formula  symmetry  theory  result
Ba6AsSe3S2  C2/m  r2SCAN+rVV10  total magnetic moment per atom 0.00 μ_B/atom
tetragonal Au2 Si2 Tb1  #139  r2SCAN  minimum Si–Si interatomic distance 2.29 Å; shortest Au–Si distance 2.54 Å; shortest Tb–Si distance 3.22 Å
tetragonal Ba3 S7 Ti2  #139  r2SCAN  Vzz(Ti) -0.46 ×10²¹ V/m²; η of the EFG at Ti 0.00; magnitude of CQ(Ti) 2.74 MHz; position of the highest-frequency peak in the titanium NQR spectrum 0.587 MHz
monoclinic La4 O4 Se4 Ti1  #12  r2SCAN  elastic tensor component C46 2.4 GPa
tetragonal Ag4 Y5 Zn1  #123  r2SCAN  Vzz(Zn) 0.36 ×10²¹ V/m²; η of the EFG at Zn 0.00; magnitude of CQ(Zn) 1.07 MHz; position of the highest-frequency peak in the zinc NQR spectrum 0.320 MHz
tetragonal Co2 Ni1 Si1  #119  r2SCAN  average Bader volume per Co atom 10.2 Å3; average Bader volume per Ni atom 10.5 Å3; average Bader volume per Si atom 11.1 Å3
hexagonal ordered Cs0.5Rb0.5MnCl3  #194  r2SCAN+U+rVV10  per-atom electron population of the occupied Cs(5p) states 6.0; occupied Cs 5p band centre relative to the VBM -6.54 eV; per-atom electron population of the occupied Rb(4p) states 6.0; occupied Rb 4p band centre relative to the VBM -9.26 eV; per-atom electron population of the occupied Mn(3d) states 5.2; occupied Mn 3d band centre relative to the VBM -2.60 eV
Y3ZrBi5  P63/mcm  r2SCAN+rVV10  optical absorption per unit volume of a small spherical particle in water between 400 and 700 nm 13 μm²/μm³; optical absorption per unit volume of a small spherical particle in water between 700 and 1350 nm 4.1 μm²/μm³
trigonal Cd2 Mg1 O3  #164  HSE06  calculated minimum direct energy gap 2.11 eV; calculated energy gap including spin-orbit interaction 2.07 eV
monoclinic C10H10O12Zn2  #14  r2SCAN+rVV10  mean Bader charge on zinc atoms 1.42 e; mean Bader charge on hydrogen atoms 0.54 e; mean Bader charge on carbon atoms 0.70 e; mean Bader charge on oxygen atoms -1.26 e
tetragonal Ga1 Ge2 Ni7  #139  r2SCAN  shortest Ni–Ge distance 2.32 Å; shortest Ni–Ga distance 2.48 Å; minimum Ni–Ni interatomic distance 2.48 Å
triclinic C15H16INO  #2  r2SCAN+rVV10  m*_DOS (electrons) 4.0 m₀; conduction-band effective DOS at room temperature 2e+20 per cm³; ΔE to next CB 0.00 eV; effective mass (holes) 9.7 m₀; density of states effective mass of holes 8.6 m₀; NV (300 K) 6.4e+20 per cm³
rhombohedral In2 Mn1 O6 Sn1  #146  r2SCAN+U  energy offset ΔE to the next same-spin valence band 0.05 eV
orthorhombic Mn5 Ni1  #38  r2SCAN  elastic tensor component C11 223 GPa; elastic tensor component C12 26.2 GPa; elastic tensor component C13 39.1 GPa; elastic tensor component C22 190 GPa; elastic tensor component C23 68.3 GPa; elastic tensor component C33 178 GPa
tetragonal Cr4 V3 W1  #123  r2SCAN  shortest V–Cr distance 2.54 Å; shortest W–Cr distance 2.59 Å
triclinic C2H8Br3CuNO  #2  HSE06  calculated minimum direct energy gap 2.25 eV
rhombohedral Ga1 Ir3 La2  #166  r2SCAN  magnitude of CQ(Ga) 24.2 MHz; position of the highest-frequency peak in the gallium NQR spectrum 12.1 MHz
cubic Ce1 K2 O6 U1  #225  r2SCAN  position of the highest-frequency peak in the oxygen NQR spectrum 0.296 MHz
rhombohedral Mg1 O6 Rb2 Se2  #166  r2SCAN  energy separation between the two highest valence bands 0.06 eV
Na2BeO2  P21/c  r2SCAN shifted to the HSE06 gap  direct absorption edge (α = 1 μm⁻¹) 4.85 eV; calculated optical absorption onset relative to Eg 0.37 eV; direct absorption edge (α = 10 μm⁻¹) 5.37 eV; direct contribution to the absorption coefficient at 589 nm 0.00 per μm; ideal PCE at 0.5 μm absorber thickness (direct transitions only) 0.0 %
C11H18O3  P21  r2SCAN+rVV10  average volume per atom 8.1 Å³/atom
trigonal Fe1 Ir1 O6 Sc1  #163  r2SCAN+U  local magnetic moment on Fe 3.97 Bohr magnetons; local magnetic moment on Ir -1.01 Bohr magnetons; local magnetic moment on O -0.13 Bohr magnetons
monoclinic Ce1 La3 N6 Nd2  #12  r2SCAN  electronic density of states at the Fermi level N(EF) 0.24 per eV per atom
hexagonal Lu1 N7 Ra1 Si4  #186  r2SCAN  per-atom electron population of the occupied N(2p) states 4.5; occupied N 2p band centre relative to the VBM -3.18 eV